Calculations on F-43m ZnS(110) on I-42d CuAlSe2(110) with r2SCAN+rVV10 with dielectric-dependent hybrid r2SCAN band edges (remark: this method missed its lab check) yield a conduction offset (film less substrate) of 0.11 eV.